First-principles data

According to r²SCAN, Mg on Ga's site next to Sc on Ga's site in wurtzite GaN in P63mc (charge -1) has a q<sub>Bader</sub>(N) for one atom 1.2 Å from the defect center of -1.77 e, a q<sub>Bader</sub>(N) for one atom 2.2 Å from the defect center of -1.68 e, an average Bader charge of 2 N atoms 2.6 Å from the defect center of -1.72 e, a q<sub>Bader</sub>(Ga) for one atom 2.8 Å from the defect center of 1.60 e, an average Bader charge of 2 N atoms 3.2 Å from the defect center of -1.67 e and a q<sub>Bader</sub>(N) for one atom 3.5 Å from the defect center of -1.72 e. According to r²SCAN, antipolar orthorhombic (Pbca) HfO2 with Sc on 6.25% of the cation sites and compensating vacancies on 1.56% of the O sites (clamped to the polar phase's (111) plane at +2% biaxial strain, in its own lowest orientation, one quasi-random Hf30Sc2O63 cell) (remark: not checked against measurements) has an energy above the polar Pca2_1 film of 2.8 meV per formula unit. According to r²SCAN+rVV10//rev-vdW-DF2, SiH<sub>2</sub>CH<sub>3</sub> adsorbed on Si-terminated tetragonal WSi<sub>2</sub>(112) precovered with 4.8 CH<sub>3</sub> per nm² (in-plane cell area 1.24 nm²) (remark: the same calculation in rev-vdW-DF2 missed its lab check on clean surfaces; the surface itself rearranges; an adsorbed state may be short-lived) has a change in adsorbate binding energy from the clean surface (positive = weakened, negative = strengthened) of 0.73 eV. According to r²SCAN+rVV10, a complex of substitutional iron on the titanium site and one oxygen vacancy at a (110) 180° domain wall in tetragonal PbTiO<sub>3</sub> (a and b fixed to SrTiO<sub>3</sub>, charge state +1, defect sites at (0.5, 0.5, 0.5) and (0.5, 0.5, 0) in the non-polar parent cell, 91 Å² of wall per defect) (remark: not checked against measurements; the wall slides freely from some places; uncorrected for its images' field, which can attract the wall) has an E<sub>bind</sub> (defect–wall, positive when attractive) of 0.182 eV.